Computed values

Within r²SCAN+rVV10, Rb2LiGaCl6 (P-3m1) is found to have an average Bader charge of Rb of 0.88 e, an average Bader charge of Li of 0.90 e, an average Bader charge of Ga of 1.68 e and an average Bader charge of Cl of -0.73 e.
L12 Pd3Sn (Pm-3m) was studied in r²SCAN, where its real permittivity ε′ at 633 nm equals -13 and its imaginary part of the dielectric constant at a wavelength of 633 nm equals 36.
Within r²SCAN, ScIrPdAl (F-43m) is found to have a shortest Ir–Al bond length of 2.72 Å, a shortest Sc–Ir bond length of 2.72 Å and a shortest Sc–Pd bond length of 2.72 Å.
Tl3Al7S12 (P2_1) was studied in r²SCAN, where its Pugh's ratio B/G equals 1.64, its longitudinal sound velocity vL equals 3.55 km/s, its sound velocity vT (shear mode) equals 2.06 km/s, its Debye velocity equals 2.28 km/s, its Debye temperature TD equals 233 K and its minimum lattice thermal conductivity equals 0.50 W/m-K.
Within r²SCAN, TiVB3 (Cmcm) is found to have a theoretical VBM–CBM gap of 0.0 eV.
CsLu5Se8 (C2/m) was studied in r²SCAN+rVV10, where its band center ε_4p − E_VBM of occupied Se states equals -1.95 eV.
Within r²SCAN, MgHfN2 (R-3m) is found to have a band gap pressure coefficient of -10.8 meV/GPa, a theoretical V(dE_g/dV) of 2.11 eV, a theoretical dE_g^dir/d ln V of 1.42 eV and a bulk modulus −V(∂P/∂V) of 195 GPa.
Within r²SCAN+rVV10, Sn2TeSe6 (C2/m) is found to have a Pugh's ratio B/G of 1.72, a longitudinal sound velocity vL of 3.07 km/s, a sound velocity vT (shear mode) of 1.76 km/s, a Debye velocity of 1.95 km/s, a Debye temperature TD of 194 K and a minimum lattice thermal conductivity of 0.41 W/m-K.